(101) surface of α-cristobalite SiO₂ with 4.9 Q³ silanols/nm², band of the O-H stretch of hydrogen-bonded OH bonded to Hf and Si (one mode per cell) at the reacting site before the step O-HfCl3* + HCOOH → O-HfCl2(O2CH)* + HCl (earlier: HfCl4 binds at O-H and loses Cl as HCl), lateral cell size 1.6 nm² by PBEsol (remark: not checked against measurements; rough, from few k-points) => infrared intensity (per cell, summed over both in-plane directions) 870 km/mol